At the PBE level, MoReW₆ in #115 (superlattice, 1/1 stacking) shows an E_f of 0.10 eV per atom.

At the SevenNet-l3i5 (machine-learned potential) level, ordered AlAs₀.₅P₀.₅ in #160 shows an E_f of -0.57 eV per atom.

According to RPBE, CoRhCrMn in #129 (superlattice, 1/1 stacking) (remark: doubtful: it includes the strain energy of another functional's geometry) has an E_f of 0.03 eV per atom.

According to PET-OMAD-S (machine-learned potential), HgZnSiS4 in I-4 has an E_f of -0.57 eV per atom.

At the MACE-MPA-0 (machine-learned potential) level, Au₆ScMg in #164 (superlattice, 2/2 stacking) shows an E_f of -0.49 eV per atom.

At the PBE level, W₂FeMnSi₄ in #26 (superlattice, 2/2 stacking) (remark: doubtful: it includes the strain energy of another functional's geometry) shows an E_f of -0.03 eV per atom.

According to r2SCAN+D3(BJ), defect chalcopyrite mercury thiogallate (remark: doubtful: it includes the strain energy of another functional's geometry) has an E_f of -0.75 eV per atom.

At the vdW-DF-cx level, WSiC₂ in #186 (remark: doubtful: it includes the strain energy of another functional's geometry) shows an E_f of 0.33 eV per atom.

At the rVV10 level, WZrSSe₃ in #164 (superlattice, 2/2 stacking) shows an E_f of -0.85 eV per atom.

According to PBE, ordered Mg₀.₅Zn₀.₅S₀.₅Se₀.₂₅Te₀.₂₅ in #1 (superlattice, 2/2 stacking) has an E_f of -0.93 eV per atom.

According to AM05, LaPtGe in I41md (remark: doubtful: it includes the strain energy of another functional's geometry) has an E_f of -1.07 eV per atom.

At the PET-OMat-S (machine-learned potential) level, ordered Al₀.₅Ga₀.₅P₀.₅Sb₀.₅ in #6 (superlattice, 1/1 stacking) shows an E_f of -0.25 eV per atom.

At the LDA level, a nanosheet of Bi₃N₄ shows an E_f of 0.76 eV per atom.

At the SevenNet-0 (machine-learned potential) level, K2TlInO2Se2 in Pmm2 (1 + 1 superlattice) shows an E_f of -0.94 eV per atom.

According to r2SCAN, chalcopyrite cadmium germanium arsenide has an E_f of -0.15 eV per atom. As measured, it has a formation enthalpy of -64.8 kJ/mol.

According to PBEsol, cubic CsPbF3 in Pm-3m has an E_f of -2.51 eV per atom.